Simulation summary

crystal  case  theory  remark  result
gaseous RuBr2(CO)  name: dibromo(carbonyl)ruthenium  B2GP-PLYP-D3(BJ)//ωB97X-D3(BJ)  not checked against measurements  vertical ionisation energy (VIE) 9.03 eV; VEA 3.22 eV; adiabatic electron affinity EA_ad 3.41 eV; vertical detachment energy (VDE) of the anion 3.47 eV
clean Si(001)-2×1  reaction AsH3(g) → AsH2* + H* (dissociative adsorption; AsH2 goes to the Si atom and H to the Ge atom) at neighbouring atoms of two dimers in one row (bare Si and bare Ge), 2.36 nm² cell  transition-state theory on HSE06-D3(BJ)//r²SCAN+rVV10  r2SCAN+rVV10 missed its lab check on barriers; a state with two lone dangling bonds may have a lower, spin-polarized form  common logarithm of the rate constant in s⁻¹ for the adsorbed reactant to cross the barrier at 400 °C 9.4; common logarithm of the rate constant in s⁻¹ for the adsorbed reactant to cross the barrier at 600 °C 10.1; common logarithm of the rate constant in s⁻¹ for the adsorbed reactant to cross the barrier at 800 °C 10.5; common logarithm of the rate constant in s⁻¹ for the adsorbed reactant to cross the barrier at 1000 °C 10.8
a-In–Ga–Zn–O with cation ratio In:Ga:Zn = 1:2:1  Zn atom (neighbours O at 1.89, 2.01, 2.02, 2.07 and 2.41 Å; nearest metal Zn at 2.72 Å; 4.25 Å from the defect) at an O vacancy (charge +1; the missing O was bonded to 2 Ga and 1 Zn; nearest metals Ga at 1.6 Å, Zn at 2.6 Å, Ga at 2.7 Å, Ga at 2.9 Å and Ga at 3.1 Å)  HSE06 on r²SCAN geometries  not checked against measurements; a learned potential made the glass; the isotropic part lacks core polarization; this form is never the stable one in HSE06  a_iso(⁶⁷Zn) 8.6 MHz; principal ⁶⁷Zn hyperfine coupling constant of smallest magnitude 8.0 MHz; intermediate-magnitude principal component of the zinc-67 hyperfine interaction 8.4 MHz; ⁶⁷Zn HFC tensor principal value of greatest magnitude 9.2 MHz
clean Cu(111)  reaction HfI4 → HfI3* + I* at a full inhibitor layer of pyridine (bound by pyridine → C5H4N* + ½ H2; 4.7 per nm²), lateral cell area: 1.48 nm²  optB88-vdW//r²SCAN+rVV10  not checked against measurements; the inhibitors move aside, over an unknown barrier  apparent activation energy relative to the separated reactants 0.42 eV; activation barrier from the adsorbed state 1.19 eV; ΔE‡ shift of the TS level by the inhibitor (inhibited − uninhibited, best site on each) 2.38 eV; final-state energy with products adsorbed, relative to reactants at infinite separation 0.31 eV
a-In–Ga–Zn–O with cation ratio In:Ga:Zn = 1:3:2  O atom (neighbours Ga at 1.87 Å (which has 3 O), Ga at 1.88 Å (4 O), In at 2.16 Å (5 O); 2.95 Å from the defect) at an O vacancy holding one H (charge 0; as H on metal; the missing O was bonded to 3 Ga; nearest metals Ga at 1.9 Å, Ga at 1.9 Å, Ga at 2.5 Å, Ga at 3.3 Å and Ga at 3.3 Å)  HSE06 on r²SCAN geometries  not checked against measurements; a learned potential made the glass; this form is never the stable one in HSE06  ¹⁷O isotropic hyperfine coupling constant -83.0 MHz; principal ¹⁷O hyperfine coupling constant of smallest magnitude -66.0 MHz; intermediate-magnitude principal value of the ¹⁷O hyperfine tensor -67.0 MHz; largest-magnitude ¹⁷O A-tensor principal component -116 MHz
borophosphosilicate glass (Si₂₈B₆P₄O₇₅, B:P:Si = 3:2:14)  reaction Si-O + HF → Si-F + H-O of one molecule with one Si-O bond, representative scissile bond of 1.61 Å, attacked Si center 4-fold coordinated by O, departing O 2-fold by Si with a bond angle of 137°  PBE0-D3(BJ) on r²SCAN+rVV10 geometries  the glass is a bond-switching model  computed band gap at Γ of the host cell before the molecule is added 7.73 eV; computed Eg(Γ) of the cell in the reactant complex 7.75 eV; computed product-state energy gap of the cell at the Gamma point 7.78 eV
gas-phase addition reaction of RuO₄ with SiH₂Cl₂ giving RuO₃(SiH₂ClO)Cl  -  transition-state theory with Eckart tunneling on PW6B95-D3(BJ)//ωB97X-D3(BJ)  not checked against measurements; may be far slower at low pressure  log10 of the high-pressure-limit rate constant (cm³ molecule⁻¹ s⁻¹) at 100 °C -29.2; log10 of the high-pressure-limit rate constant (cm³ molecule⁻¹ s⁻¹) at 200 °C -25.9; log10 of the high-pressure-limit rate constant (cm³ molecule⁻¹ s⁻¹) at 300 °C -23.8; log10 of the high-pressure-limit rate constant (cm³ molecule⁻¹ s⁻¹) at 400 °C -22.3
freestanding (011)-oriented antipolar Pbca Hf₀.₅Zr₀.₅O₂ thin film with a thickness of 7 cation layers  pristine surface, alternating planes of hafnium and zirconium, indexed using lattice parameters 10.0, 5.2 and 5.1 Å  one-shot HSE06 on r²SCAN+rVV10 orbitals and geometries  this method missed its lab check; the k-mesh can miss a band edge  ionization energy (IE) from the bulk VBM to the higher of the two faces' vacuum levels 7.71 eV; depth of the bulk valence band maximum below the lower of the two surface vacuum levels 7.67 eV